Relaxed structures from a DFT study of an O vacancy near the interface of HfO2 on Ga-terminated GaAs(001)

They can include metastable forms and reference structures, such as a clean host or a free molecule. Learned potentials proposed many of the starting structures, and made any amorphous part.

A periodic cell (As40Ga48H2Hf38O86), relaxed in HSE06:
214
Lattice="11.3358 0 0 0 11.3358 0 0.2078 -0.655 27.7449" pbc="T T T"
Ga 8.278 0.359 0.231
Ga 3.241 10.796 0.208
Ga 5.383 8.267 0.252
Ga 5.895 2.671 0.418
Ga 11.068 3.063 0.393
Ga 2.52 5.508 0.463
Ga 0.415 8.122 0.597
Ga 8.673 5.587 0.792
As 7.145 9.761 1.488
As 4.302 1.263 1.616
As 9.922 1.369 1.744
As 4.197 6.816 1.795
As 1.606 9.819 1.805
As 1.343 4.057 1.922
As 7.131 4.144 1.933
As 10.115 7.038 2.031
Ga 5.772 11.174 3.035
Ga 0.078 11.248 3.112
Ga 2.931 2.64 3.154
Ga 2.899 8.332 3.245
Ga 8.557 8.544 3.151
Ga 8.57 2.714 3.283
Ga 5.693 5.569 3.263
Ga 0.093 5.548 3.412
As 7.131 1.248 4.588
As 1.485 1.281 4.588
As 4.295 4.104 4.622
As 7.16 7.036 4.575
As 4.354 9.804 4.558
As 10.007 9.876 4.601
As 9.96 4.122 4.717
As 1.529 6.976 4.74
Ga 8.581 -0.086 6.04
Ga 0.092 2.696 6.049
Ga 5.749 2.7 6.013
Ga 8.529 5.591 6.046
Ga 0.06 8.427 6.047
Ga 5.746 8.416 6.017
Ga 2.91 11.191 5.998
Ga 2.942 5.536 6.097
As 4.327 1.288 7.411
As 9.972 6.997 7.439
As 7.158 9.823 7.435
As 10.003 1.311 7.48
As 1.499 4.114 7.455
As 7.141 4.142 7.471
As 4.357 6.992 7.474
As 1.49 9.818 7.48
Ga 5.743 -0.097 8.848
Ga 2.956 2.72 8.837
Ga 11.398 5.551 8.816
Ga 8.554 8.406 8.848
Ga 0.07 -0.102 8.915
Ga 8.592 2.735 8.896
Ga 5.752 5.581 8.911
Ga 2.912 8.389 8.898
As 1.561 1.333 10.265
As 7.155 1.298 10.29
As 4.322 4.143 10.294
As 10.013 4.183 10.299
As 1.481 6.907 10.254
As 7.171 7.024 10.316
As 4.352 9.836 10.292
As 9.922 9.815 10.284
Ga 0.201 2.8 11.645
Ga 11.338 8.319 11.582
Ga 2.957 -0.065 11.713
Ga 5.764 2.742 11.691
Ga 2.878 5.514 11.741
Ga 8.603 5.619 11.716
Ga 5.761 8.456 11.747
Ga 8.47 -0.168 11.776
As 10.082 1.346 12.895
As 1.49 9.702 12.877
As 7.172 4.218 13.121
As 4.329 6.991 13.05
As 4.374 1.384 13.172
As 9.958 7.021 13.182
As 1.504 4.121 13.272
As 7.051 9.798 13.346
Ga 11.143 10.88 14.079
Ga 8.602 2.636 14.26
Ga 2.78 8.289 14.392
Ga 5.579 5.492 14.486
Ga 0.266 5.851 14.528
Ga 6.009 0.335 14.671
Ga 3.261 3 14.651
Ga 8.685 8.502 14.712
O 7.598 1.262 14.916
O 9.795 9.956 14.972
O 1.643 6.98 15.098
O 4.29 4.402 15.313
H 3.357 9.272 15.447
O 0.528 -0.106 15.747
O 9.034 2.976 16.06
O 3.11 2.048 16.18
O 5.951 6.085 16.196
O 11.073 5.454 16.282
O 8.23 7.797 16.392
O 5.815 0.851 16.467
O 10.92 8.139 16.522
O 5.516 9.106 16.815
Hf 1.637 0.936 17.027
Hf 7.813 1.457 17.019
Hf 10.463 10.196 16.971
O 3.299 -0.205 17.137
O 0.764 2.787 17.137
O 8.746 -0.184 17.228
Hf 1.433 7.035 17.163
O 3.496 7.267 17.175
Hf 10.398 3.835 17.292
Hf 4.232 5.258 17.264
Hf 6.405 7.565 17.51
O 2.204 5.153 17.645
O 1.72 8.992 17.82
Hf 3.821 9.347 17.845
Hf 4.529 1.383 17.936
Hf 9.739 7.331 17.906
O 11.368 0.292 18.21
O 4.07 3.477 18.27
O 9.274 5.313 18.325
O 6.528 1.95 18.637
O 9.143 2.344 18.592
O 5.354 6.048 18.722
O 10.298 9.165 18.763
O 2.48 1.536 18.949
Hf 1.99 3.557 18.859
O 0.217 6.953 18.881
O 7.919 7.783 18.919
O 4.873 -0.217 19.122
O 11.258 3.833 19.204
O 5.006 8.436 19.345
Hf 0.878 8.976 19.685
Hf 10.59 1.162 19.866
O 2.541 7.327 20.079
O 2.685 10.086 20.097
Hf 9.638 4.703 20.209
Hf 7.647 2.129 20.287
O 8.827 0.478 20.471
Hf 4.522 6.743 20.537
O 2.286 4.588 20.594
O 0.187 10.763 20.713
O 7.724 4.115 20.825
Hf 4.849 9.973 20.777
Hf 7.917 8.038 20.862
O 0.808 1.891 21.064
O 9.744 2.759 21.125
O 9.288 6.543 21.105
Hf 2.286 0.428 21.196
O 6.78 9.722 21.172
O 5.046 4.743 21.311
O 6.447 6.798 21.36
Hf 1.464 6.402 21.509
O 0.455 8.195 21.541
O 11.169 5.092 21.559
O 3.536 2.172 21.729
O 9.203 9.403 21.686
O 6.679 1.158 21.773
O 4.391 8.34 21.949
O 4.143 -0.089 22.14
Hf 3.411 4.062 22.242
Hf 8.005 -0.394 22.269
Hf 6.695 4.942 22.431
O 3.248 6.213 22.439
Hf 11.284 3.137 22.48
Hf 11.048 9.869 22.65
O 1.601 10.768 22.808
Hf 10.064 6.318 23.093
O 9.736 0.102 23.305
Hf 4.809 1.457 23.337
O 1.665 3.871 23.257
O 8.016 6.223 23.325
O 0.714 6.435 23.546
O 6.428 3.057 23.555
O 9.963 4.263 23.589
O 10.149 8.314 23.726
Hf 4.186 7.652 23.853
O 0.381 1.912 24.006
O 5.615 5.622 24.062
O 3.963 3.411 24.183
O 6.107 7.982 24.424
O 4.451 9.779 24.439
O 3.103 1.11 24.509
O 2.348 8.312 24.549
O 6.161 0.654 24.694
Hf 2.523 10.391 24.702
O 11.486 10.214 24.791
Hf 6.421 9.862 25.005
Hf 1.968 2.892 25.088
Hf 10.593 0.72 25.202
O 3.388 6.129 25.224
O 9.215 2.208 25.342
Hf 7.208 2.389 25.335
O 9.622 6.34 25.31
Hf 7.407 6.564 25.252
Hf 1.453 6.563 25.429
O 7.793 4.416 25.522
Hf 9.89 4.301 25.613
O 0.644 4.578 25.593
Hf 10.002 8.812 25.619
Hf 4.783 4.696 25.687
O 7.986 8.544 25.875
O 0.549 1.823 26.474
O 9.574 10.686 26.472
O 5.744 3.04 26.604
O 3.119 3.866 26.648
O 11.473 7.895 26.571
O 2.398 10.665 26.6
O 5.887 6.246 26.67
O 7.355 0.99 27.209
O 4.771 9.06 27.277
H 8.259 5.939 27.491
O 1.8 6.285 27.535
O 10.051 3.759 27.606

A periodic cell (As80Ga96H4Hf76O173, charge +2), relaxed in HSE06:
429
Lattice="11.3358 11.3358 0 -11.3358 11.3358 0 0.2078 -0.655 27.7449" pbc="T T T"
Ga -5.364 13.732 0.046
Ga 5.544 8.289 0.189
Ga 3.352 10.828 0.191
Ga 8.272 11.691 0.229
Ga -5.901 8.239 0.305
Ga -8.12 10.878 0.281
Ga -3.043 11.391 0.264
Ga -0.345 3.065 0.412
Ga 2.666 5.478 0.373
Ga -0.201 14.259 0.384
Ga 5.901 14.012 0.451
Ga 2.502 16.809 0.469
Ga 0.499 8.074 0.563
Ga 0.402 19.456 0.583
Ga -2.671 5.584 0.805
Ga -2.564 16.718 0.791
As 7.196 9.751 1.517
As -4.156 9.598 1.594
As -6.95 12.598 1.585
As 4.343 12.586 1.65
As 4.285 6.831 1.709
As -1.433 12.599 1.704
As -4.22 15.274 1.731
As 1.402 4.047 1.815
As -9.711 9.771 1.815
As 1.707 9.768 1.754
As 9.907 12.689 1.756
As 4.179 18.136 1.791
As 1.356 15.327 1.918
As -1.152 6.993 1.997
As 7.157 15.457 1.96
As -1.245 18.325 1.977
Ga -5.536 11.123 3.043
Ga 5.807 11.145 3.066
Ga -11.242 11.233 3.106
Ga 0.12 11.177 3.066
Ga -8.387 13.963 3.104
Ga -5.585 16.807 3.124
Ga 2.965 8.285 3.224
Ga -2.713 8.409 3.216
Ga 8.57 8.486 3.163
Ga 2.94 13.942 3.178
Ga -2.768 13.978 3.227
Ga -2.748 2.693 3.317
Ga 5.701 16.881 3.261
Ga 2.901 19.629 3.276
Ga 0.165 5.502 3.366
Ga 0.083 16.839 3.378
As -4.164 18.28 4.519
As -4.156 6.967 4.603
As -6.965 9.769 4.557
As -1.283 9.828 4.584
As 4.386 9.763 4.556
As -4.18 12.535 4.575
As -9.815 12.598 4.557
As 1.491 12.56 4.57
As 7.154 12.558 4.607
As -7 15.414 4.556
As 4.307 15.414 4.62
As -1.307 21.175 4.582
As -1.319 4.104 4.697
As 1.579 6.938 4.707
As -1.385 15.403 4.669
As 1.516 18.26 4.726
Ga 0.13 2.672 6.038
Ga 5.774 8.348 5.992
Ga -5.562 8.383 6.02
Ga 0.104 8.384 6.033
Ga -8.406 11.171 5.993
Ga -2.717 11.207 6.027
Ga 2.928 11.15 5.994
Ga 8.609 11.212 6.043
Ga -5.569 14.007 5.986
Ga 0.096 13.99 6.022
Ga 5.763 14.012 6.021
Ga -2.789 16.877 6.027
Ga 0.071 19.73 6.046
Ga -2.763 5.541 6.057
Ga 2.989 5.501 6.067
Ga 2.944 16.837 6.092
As 1.538 4.094 7.437
As -1.331 6.973 7.428
As -4.148 9.795 7.422
As 7.178 9.772 7.413
As -6.985 12.606 7.399
As 4.337 12.594 7.402
As 1.503 15.409 7.437
As -1.357 18.295 7.425
As -1.303 1.289 7.464
As -4.171 4.111 7.468
As -6.965 6.96 7.456
As 4.381 6.953 7.467
As -9.825 9.791 7.463
As 1.512 9.783 7.475
As -1.315 12.613 7.47
As -4.18 15.442 7.458
Ga 0.095 5.53 8.808
Ga -2.752 8.384 8.842
Ga 8.57 8.373 8.848
Ga -5.563 11.216 8.838
Ga 5.763 11.204 8.832
Ga -8.355 14.038 8.834
Ga 2.966 14.026 8.833
Ga 0.077 16.854 8.806
Ga 0.097 -0.123 8.901
Ga -2.72 2.71 8.89
Ga 5.775 5.549 8.912
Ga -5.566 5.556 8.903
Ga -8.394 8.368 8.884
Ga 2.934 8.36 8.895
Ga 0.091 11.205 8.913
Ga -2.726 14.038 8.891
As 1.512 18.218 10.227
As 1.581 1.314 10.256
As 4.343 4.12 10.299
As -1.311 4.175 10.284
As 1.495 6.895 10.258
As -4.154 7.015 10.297
As 7.182 7 10.322
As -6.958 9.819 10.281
As -1.399 9.8 10.288
As 4.367 9.814 10.286
As 9.941 9.802 10.264
As -4.157 12.603 10.292
As 1.572 12.646 10.268
As 7.17 12.614 10.272
As 4.343 15.447 10.284
As -1.305 15.487 10.293
Ga 0.042 19.647 11.541
Ga 0.205 2.784 11.621
Ga 0.01 8.306 11.596
Ga 2.898 5.505 11.736
Ga -2.732 5.616 11.701
Ga -8.349 11.258 11.704
Ga 2.978 11.256 11.712
Ga -5.557 14.038 11.693
Ga 5.784 14.05 11.701
Ga 0.213 14.111 11.659
Ga 2.904 16.827 11.724
Ga -2.715 16.926 11.708
Ga -5.543 8.452 11.752
Ga 5.778 8.451 11.755
Ga -2.842 11.151 11.799
Ga 8.49 11.164 11.756
As -1.247 1.341 12.888
As -9.824 9.698 12.855
As 1.5 9.705 12.882
As -1.232 12.66 12.931
As -6.986 6.977 13.024
As -4.151 4.219 13.115
As 4.34 6.987 13.062
As -4.142 15.507 13.107
As -1.323 18.342 13.129
As 1.513 4.1 13.244
As -1.402 7.022 13.19
As -6.941 12.688 13.201
As 4.393 12.69 13.194
As 7.072 9.82 13.335
As 1.542 15.438 13.27
As -4.271 9.799 13.377
Ga -0.162 10.873 14.137
Ga 11.189 10.901 14.069
Ga -2.708 2.652 14.257
Ga -2.732 13.934 14.291
Ga 5.575 5.423 14.438
Ga -8.507 8.309 14.359
Ga 2.755 8.261 14.383
Ga 0.254 5.82 14.476
Ga 5.591 16.832 14.487
Ga 0.324 17.198 14.496
Ga 3.246 2.973 14.64
Ga 8.758 8.523 14.601
Ga -5.305 11.675 14.748
Ga 6.016 11.665 14.735
Ga 3.285 14.311 14.673
Ga -2.637 8.513 14.766
O 7.552 12.683 14.943
O -1.537 9.981 15.029
O 9.817 10 14.954
O -3.706 12.569 15
O 1.552 7.023 15.063
O 1.705 18.323 15.076
O 4.241 4.405 15.287
O 4.322 15.718 15.329
H -7.921 9.284 15.414
H 3.288 9.312 15.44
O -10.778 11.283 15.741
O 0.574 11.193 15.811
O -2.249 2.991 16.059
O -2.299 14.328 16.078
O 5.992 5.965 16.152
O -5.403 6.147 16.189
O 3.14 13.313 16.182
O -8.232 13.427 16.211
O -3.035 19.065 16.241
O -0.198 5.43 16.263
O -0.231 16.836 16.251
O -3.138 7.84 16.456
O -5.511 12.253 16.538
O -0.349 19.54 16.465
O -0.496 8.132 16.575
O 5.854 12.115 16.562
O 5.552 8.979 16.664
O -5.826 9.181 16.881
O 3.397 7.199 16.981
Hf -0.881 10.231 17.024
Hf 10.479 10.257 16.951
Hf 7.83 12.846 17.022
Hf 1.318 6.984 17.139
Hf -9.678 12.299 17.051
Hf 1.678 12.258 17.094
Hf -3.508 12.843 17.121
O 0.8 14.131 17.11
Hf 1.476 18.419 17.125
O 0.772 2.802 17.214
Hf 4.205 5.244 17.231
O -8.005 11.174 17.178
O 8.762 11.2 17.23
Hf -0.901 15.195 17.244
Hf 4.247 16.63 17.248
O 3.53 18.656 17.213
Hf -0.921 3.867 17.314
Hf 6.527 7.488 17.332
O 3.359 11.1 17.347
O -2.589 11.184 17.33
Hf -4.951 7.621 17.534
Hf 3.779 9.165 17.579
O 2.221 16.53 17.593
O 2.194 5.167 17.725
O 1.686 8.937 17.82
Hf -1.544 18.682 17.786
O 1.725 20.377 17.8
Hf -7.526 9.406 17.922
Hf -1.657 7.399 18.007
Hf -6.776 12.757 18.01
Hf 4.563 12.791 18.013
O 0.026 0.34 18.216
O -2.028 16.7 18.211
O 4.077 3.513 18.313
O -2.07 5.352 18.34
O 0.018 11.686 18.257
O 4.068 14.858 18.263
O -2.165 2.414 18.628
O 5.307 6.204 18.623
O 6.576 13.456 18.595
O -2.162 13.707 18.61
O -5.976 6.066 18.735
O -4.8 13.361 18.744
O -1.041 20.52 18.717
O 7.961 7.841 18.772
O -1.035 9.212 18.82
Hf 1.98 14.942 18.818
O 0.231 18.321 18.842
Hf 1.994 3.568 18.925
O 0.166 6.957 18.909
O -3.472 7.891 19.008
O -8.835 12.882 19.003
O 2.441 12.942 18.982
O -0.066 3.894 19.241
O -6.44 11.131 19.178
O -0.059 15.242 19.161
O 4.802 8.624 19.266
O -6.285 8.468 19.409
O 4.905 11.611 19.534
Hf 0.855 20.339 19.646
Hf 0.882 8.992 19.713
Hf -0.757 1.246 19.87
Hf -0.83 12.58 19.88
O -8.643 10.077 20.044
O 2.504 7.323 20.085
Hf -1.668 16.163 20.119
O 2.546 18.682 20.058
Hf -1.684 4.747 20.224
O 2.612 10.147 20.172
Hf 7.61 13.531 20.298
O -3.634 15.749 20.439
Hf -6.822 6.742 20.515
Hf 4.501 6.84 20.472
O 8.808 11.905 20.462
Hf -3.825 13.699 20.494
O 2.262 15.961 20.574
O 2.288 4.502 20.718
Hf 7.989 8.185 20.703
O -11.123 10.808 20.673
O 0.087 10.801 20.728
O -2.622 12.017 20.68
Hf -6.477 9.989 20.819
Hf 4.785 10.076 20.752
O -3.603 4.166 20.869
Hf -3.454 8.076 20.96
O 0.815 1.941 21.073
O -2.069 6.6 21.121
O 6.47 6.976 21.138
O 6.755 9.781 21.138
Hf -9.105 11.755 21.148
O 0.698 13.275 21.087
O -1.659 14.282 21.117
O -2.048 17.973 21.057
O -1.539 2.839 21.177
O 5.066 4.839 21.211
Hf 2.224 11.825 21.201
O -4.932 6.799 21.38
O 5.04 16.059 21.362
Hf 1.461 17.801 21.49
O 0.442 19.575 21.519
O -0.155 5.172 21.579
Hf 1.505 6.404 21.556
O 0.441 8.216 21.582
O 9.243 9.492 21.595
O -4.667 9.66 21.618
O -4.997 12.41 21.608
O -0.171 16.525 21.579
O -2.228 9.537 21.69
O 3.455 13.518 21.729
O 6.682 12.585 21.846
O -7.808 13.385 21.811
O 4.398 8.364 21.937
O -6.985 8.325 21.959
O -7.407 11.035 22.231
Hf 8.001 11.003 22.235
O 4.071 11.248 22.233
Hf 3.347 15.4 22.211
Hf -4.521 16.532 22.165
Hf 3.589 3.974 22.273
Hf -3.458 11.141 22.279
Hf -4.647 4.975 22.449
O 3.286 6.191 22.433
O 3.23 17.529 22.418
Hf 0.064 3.249 22.465
Hf -0.127 14.572 22.496
Hf -0.369 9.916 22.619
Hf -0.3 21.269 22.629
O -4.01 14.58 22.722
O 1.506 10.828 22.809
O -9.831 10.896 22.834
Hf -1.286 6.381 23.1
Hf -1.267 17.764 23.078
O 9.816 11.529 23.213
O -3.315 17.828 23.227
O -3.372 6.377 23.324
Hf 4.741 12.816 23.333
O 1.622 15.236 23.288
O 1.89 3.827 23.406
O -1.739 11.411 23.434
Hf -6.646 12.445 23.412
O -1.371 4.345 23.585
O 0.694 6.442 23.582
O 6.38 14.484 23.598
O 0.748 17.941 23.571
O -1.282 8.369 23.718
O -1.367 15.733 23.656
O -1.237 19.759 23.731
Hf -7.126 7.521 23.792
Hf 4.187 7.643 23.809
O 5.668 5.691 23.904
O -6.517 14.54 23.908
O 7.522 10.306 24.007
O 0.249 13.302 24.008
O 0.221 2.075 24.056
O -5.745 5.786 24.083
O -4.558 11.927 24.109
O 3.939 14.773 24.174
O 4.348 9.817 24.438
O 2.968 12.479 24.504
O -8.425 12.65 24.549
O 6.007 8.06 24.588
O -5.421 8.316 24.598
O 2.367 8.269 24.563
O -8.635 8.561 24.551
Hf -4.021 13.939 24.627
Hf 2.419 10.388 24.679
O 0.138 10.217 24.8
Hf -8.942 10.54 24.765
O -6.771 10.778 24.808
O 0.162 21.613 24.826
O 5.874 12.138 24.858
Hf -0.879 0.737 25.121
O 3.475 6.018 25.14
Hf 1.926 14.17 25.069
Hf -3.99 6.683 25.246
Hf 7.395 6.665 25.157
Hf -0.816 12.057 25.216
O -3.677 15.857 25.249
O 3.31 17.449 25.189
O -2.24 2.247 25.343
Hf 1.769 2.877 25.265
O -1.786 6.418 25.332
Hf 6.129 9.938 25.309
O -2.202 13.609 25.347
Hf 7.1 13.758 25.349
O -1.727 17.774 25.267
Hf 1.535 6.514 25.418
O -3.619 4.516 25.496
Hf 1.377 17.811 25.472
Hf -1.554 4.348 25.594
Hf 4.97 4.65 25.553
Hf -1.306 8.758 25.641
O 0.544 15.979 25.64
Hf -1.4 20.136 25.649
O 0.582 4.602 25.663
Hf -5.23 9.988 25.725
Hf -1.536 15.743 25.693
Hf 4.736 16.035 25.67
O -3.361 8.595 25.942
O 7.99 8.423 26.099
O -5.371 14.071 26.236
O 9.525 10.694 26.449
O 0.592 13.076 26.444
O 0.448 1.79 26.49
O 3.28 3.817 26.525
O 0.199 7.837 26.541
O -1.695 10.621 26.522
O 0.152 19.243 26.546
O 5.961 6.178 26.645
O 2.48 10.62 26.593
O 3.074 15.212 26.617
O -5.504 6.323 26.652
O -8.986 10.689 26.686
O 5.73 14.466 26.684
O -4.342 11.464 27.094
O -6.383 9.207 27.224
O 5.069 9.232 27.172
O 7.268 12.251 27.205
H -2.775 16.837 27.199
H -3.136 5.938 27.541
O 1.919 6.264 27.494
O -1.346 3.745 27.573
O -1.179 14.945 27.583
O 1.802 17.611 27.561
